TaN-ended Ta₂N(10−11) covered by CuZn(110)
functional: r2SCAN+rVV10
work of separation W_sep: 2.47 J/m2
adhesion energy W_ad (capped at twice the metal's surface energy): 2.47 J/m2
wetting angle: 58.1 degrees
film–substrate separation: 1.91 Å

tetragonal XeF₂(101)/cubic TiNiSn(110) heterointerface
functional: r2SCAN+rVV10 with HSE06 band edges
valence band offset ΔE_v (positive if lower in the substrate): -0.733 eV
conduction band offset ΔE_c (positive if lower in the substrate): 2.55 eV

Ga₂AsSb(110)–Nb interface
functional: r2SCAN
interfacial energy: 0.353 J/m2

Fm-3m KCl(100) on Fm-3m CsH(100)
functional: r2SCAN+rVV10 with HSE06 band edges
valence band offset ΔE_v (positive if lower in the substrate): -2.34 eV
conduction band offset ΔE_c (positive if lower in the substrate): 1.03 eV

Al0.1875Ga0.8125As0.5625Sb0.4375/Al0.6875Ga0.3125As0.625Sb0.375 on GaAs(001)
functional: HSE06 + SOC
conduction band offset ΔE_c (positive if lower in the first layer): -0.118 eV
valence band offset ΔE_v (positive if lower in the second layer): 0.276 eV
calculated band gap of the first layer: 1.09 eV
calculated band gap of the second layer: 1.25 eV

P63/mmc Ti(0001) on Cmcm Y3Ge4(001)
functional: r2SCAN+rVV10
work of separation W_sep: 3.23 J/m2
closest atomic contact across the interface: 2.51 Å
contact potential difference Φ(film) − Φ(substrate): 0.378 eV

film of tetragonal MoO₂(100) on rhombohedral Ni₃S₂(10-11), lattice match 2
functional: r2SCAN+rVV10
work of separation W_sep: 0.661 J/m2
closest atomic contact across the interface: 1.95 Å
contact potential difference Φ(film) − Φ(substrate): 1.49 eV

tetragonal LaOBr(001)/cubic AlP(110) heterointerface
functional: r2SCAN+rVV10 with HSE06 band edges
valence band offset ΔE_v (positive if lower in the substrate): -1.53 eV
conduction band offset ΔE_c (positive if lower in the substrate): 1.23 eV